First-principles data

At the r²SCAN+rVV10 with HSE06 band edges level, I41/a SrZnF4(101) on P-3m1 MgAl2C2(10-11) shows a valence band offset of SrZnF4 with respect to MgAl2C2 of -5.33 eV and a conduction band offset of SrZnF4 with respect to MgAl2C2 of -0.198 eV.
According to r²SCAN+rVV10 with HSE06 band edges, F-43m ZnSe(110) on P4/nmm SnO(001) has a valence band offset of ZnSe with respect to SnO of -0.979 eV and a conduction band offset of ZnSe with respect to SnO of 1.12 eV.
According to r²SCAN+rVV10 with HSE06 band edges, the emplectite BiCuS2 (001)/orthorhombic BaZnOS (010) interface has a valence band offset of BiCuS2 with respect to BaZnOS of 1.02 eV and a conduction band offset of BiCuS2 with respect to BaZnOS of -1.15 eV.
At the r²SCAN+rVV10 with HSE06 band edges level, the cubic Ca3BiN (110)/hexagonal SrAs (10-10) interface shows a valence band offset of Ca3BiN with respect to SrAs of 1.08 eV and a conduction band offset of Ca3BiN with respect to SrAs of 1.22 eV.
According to r²SCAN+rVV10 with HSE06 band edges, the hexagonal WSe2 (0001)/orthorhombic YBO3 (100) interface has a valence band offset of WSe2 with respect to YBO3 of 1.82 eV and a conduction band offset of WSe2 with respect to YBO3 of -3.88 eV.
At the r²SCAN+rVV10 with HSE06 band edges level, the tetragonal CaO2 (001)/rhombohedral NaInSe2 (11-20) interface shows a valence band offset of CaO2 with respect to NaInSe2 of -0.870 eV and a conduction band offset of CaO2 with respect to NaInSe2 of 2.46 eV.
At the r²SCAN+rVV10 with HSE06 band edges level, the cubic K2SnCl6 (110)/orthorhombic Rb2S5 (001) interface shows a valence band offset of K2SnCl6 with respect to Rb2S5 of -3.03 eV and a conduction band offset of K2SnCl6 with respect to Rb2S5 of -2.09 eV.
According to r²SCAN+rVV10 with HSE06 band edges, the tetragonal BiOI (001)/tetragonal BiOCl (001) interface has a valence band offset of BiOI with respect to BiOCl of 1.14 eV and a conduction band offset of BiOI with respect to BiOCl of -0.210 eV.
At the r²SCAN+rVV10 with HSE06 band edges level, the rhombohedral GeTe (11-20)/cubic GaSb (110) interface shows a valence band offset of GeTe with respect to GaSb of -0.0537 eV and a conduction band offset of GeTe with respect to GaSb of 0.0373 eV.
At the r²SCAN+rVV10 with HSE06 band edges level, the orthorhombic Sb2S3 (100)/orthorhombic GeSe (001) interface shows a valence band offset of Sb2S3 with respect to GeSe of -0.725 eV and a conduction band offset of Sb2S3 with respect to GeSe of -0.272 eV.
At the r²SCAN+rVV10 with HSE06 band edges level, the monoclinic AlNbO4 (001)/cubic SrTiO3 (100) interface shows a valence band offset of AlNbO4 with respect to SrTiO3 of -0.433 eV and a conduction band offset of AlNbO4 with respect to SrTiO3 of 1.35 eV.
At the r²SCAN+rVV10 with HSE06 band edges level, the tetragonal PbTiO3 (210)/tetragonal Ba2ZnN2 (001) interface shows a valence band offset of PbTiO3 with respect to Ba2ZnN2 of -2.07 eV and a conduction band offset of PbTiO3 with respect to Ba2ZnN2 of -0.398 eV.
At the r²SCAN+rVV10 with HSE06 band edges level, the cubic PbSe (111)/mullite-type Bi2Al4O9 (010) interface shows a valence band offset of PbSe with respect to Bi2Al4O9 of 2.81 eV and a conduction band offset of PbSe with respect to Bi2Al4O9 of -0.739 eV.
At the r²SCAN+rVV10 with HSE06 band edges level, the hexagonal MoTe2 (0001)/rhombohedral CaCN2 (11-20) interface shows a valence band offset of MoTe2 with respect to CaCN2 of 0.208 eV and a conduction band offset of MoTe2 with respect to CaCN2 of -3.44 eV.
At the r²SCAN+rVV10 with HSE06 band edges level, the orthorhombic MoO3 (100)/orthorhombic SrH2 (100) interface shows a valence band offset of MoO3 with respect to SrH2 of -0.174 eV and a conduction band offset of MoO3 with respect to SrH2 of -1.18 eV.
At the r²SCAN+rVV10 with HSE06 band edges level, the cubic Cu3NbS4 (110)/rhombohedral Ba3W2O9 (11-23) interface shows a valence band offset of Cu3NbS4 with respect to Ba3W2O9 of 2.65 eV and a conduction band offset of Cu3NbS4 with respect to Ba3W2O9 of 0.302 eV.
According to r²SCAN+rVV10 with HSE06 band edges, the orthorhombic LaInO3 (100)/cubic Ge (110) interface has a valence band offset of LaInO3 with respect to Ge of -2.76 eV and a conduction band offset of LaInO3 with respect to Ge of 0.916 eV.
At the r²SCAN+rVV10 with HSE06 band edges level, I4/mmm Sr4As2O(101) on R-3m Bi2Te3(0001) shows a valence band offset of Sr4As2O with respect to Bi2Te3 of 0.327 eV and a conduction band offset of Sr4As2O with respect to Bi2Te3 of 1.81 eV.
According to r²SCAN+rVV10 with HSE06 band edges, the cubic Lu2Ti2O7 (110)/cubic Y2Ti2O7 (110) interface has a valence band offset of Lu2Ti2O7 with respect to Y2Ti2O7 of 0.166 eV and a conduction band offset of Lu2Ti2O7 with respect to Y2Ti2O7 of -0.0635 eV.
According to r²SCAN+rVV10 with HSE06 band edges, the rhombohedral InSe (0001)/cubic CaF2 (111) interface has a valence band offset of InSe with respect to CaF2 of 4.01 eV and a conduction band offset of InSe with respect to CaF2 of -4.35 eV.
At the r²SCAN+rVV10 with HSE06 band edges level, the cubic GaP (110)/tetragonal PdS (101) interface, fit 2 shows a valence band offset of GaP with respect to PdS of 0.146 eV and a conduction band offset of GaP with respect to PdS of 1.48 eV.
At the r²SCAN+rVV10 with HSE06 band edges level, the trigonal Si3N4 (10-10)/mullite-type Bi2Al4O9 (010) interface shows a valence band offset of Si3N4 with respect to Bi2Al4O9 of 0.633 eV and a conduction band offset of Si3N4 with respect to Bi2Al4O9 of 2.92 eV.
According to r²SCAN+rVV10 with HSE06 band edges, P21/m ZrS3(001) on F-43m SiC(110) has a valence band offset of ZrS3 with respect to SiC of 0.231 eV and a conduction band offset of ZrS3 with respect to SiC of -0.0263 eV.
According to r²SCAN+rVV10 with HSE06 band edges, the tetragonal ScVO4 (101)/hexagonal CuAlO2 (10-10) interface has a valence band offset of ScVO4 with respect to CuAlO2 of -2.50 eV and a conduction band offset of ScVO4 with respect to CuAlO2 of -1.86 eV.
According to r²SCAN+rVV10 with HSE06 band edges, the orthorhombic BaGeO3 (001)/rhombohedral Al2O3 (0001) interface has a valence band offset of BaGeO3 with respect to Al2O3 of -0.0870 eV and a conduction band offset of BaGeO3 with respect to Al2O3 of -2.78 eV.
At the r²SCAN+rVV10 with HSE06 band edges level, the orthorhombic SnS (100)/trigonal ThCu2P2 (0001) interface shows a valence band offset of SnS with respect to ThCu2P2 of -0.536 eV and a conduction band offset of SnS with respect to ThCu2P2 of 0.344 eV.
According to r²SCAN+rVV10 with HSE06 band edges, the cubic Mg2Ge (111)/hexagonal MoSe2 (0001) interface has a valence band offset of Mg2Ge with respect to MoSe2 of 1.13 eV and a conduction band offset of Mg2Ge with respect to MoSe2 of 0.147 eV.
At the r²SCAN+rVV10 with HSE06 band edges level, the tetragonal ZrO2 (001)/cubic PbS (100) interface shows a valence band offset of ZrO2 with respect to PbS of -3.78 eV and a conduction band offset of ZrO2 with respect to PbS of 1.47 eV.
At the r²SCAN+rVV10 with HSE06 band edges level, the tetragonal NiF2 (100)/tetragonal Ca4Sb2O (001) interface shows a valence band offset of NiF2 with respect to Ca4Sb2O of -3.55 eV and a conduction band offset of NiF2 with respect to Ca4Sb2O of 1.07 eV.
According to r²SCAN+rVV10 with HSE06 band edges, the tetragonal AgTcO4 (001)/cubic Si (100) interface has a valence band offset of AgTcO4 with respect to Si of -2.01 eV and a conduction band offset of AgTcO4 with respect to Si of -0.613 eV.
According to r²SCAN+rVV10 with HSE06 band edges, the tetragonal SrTiN2 (001)/cubic GaP (100) interface has a valence band offset of SrTiN2 with respect to GaP of -0.581 eV and a conduction band offset of SrTiN2 with respect to GaP of -0.877 eV.
At the r²SCAN+rVV10 with HSE06 band edges level, P42/mnm TiO2(110) on I41/amd ZrSiO4(100) shows a valence band offset of TiO2 with respect to ZrSiO4 of 1.35 eV and a conduction band offset of TiO2 with respect to ZrSiO4 of -1.76 eV.